Simulation summary

compound & case & theory & remark & minimum approach distance at an energy of 1000 eV [Å] & minimum approach distance at an energy of 3000 eV [Å] \\
\hline
free pair of neutral lithium and fluorine atoms & lowest electronic state found, head-on collision, by centre-of-mass energy & scalar-relativistic MP2 & not checked against measurements; less sure, as one determinant describes the pair poorly & 0.1642 & 0.0810 \\